Computed values

Within vdW-DF2, Zr2IClBr4 (Amm2) (remark: doubtful: the cells may differ in a second way, such as a distortion that only some of them made, so their differences needn't come from the stated change) is found to have an excess enthalpy over a mechanical mixture of Cmcm ZrIBr2 and Cmcm ZrClBr2 of 2.317 meV/atom.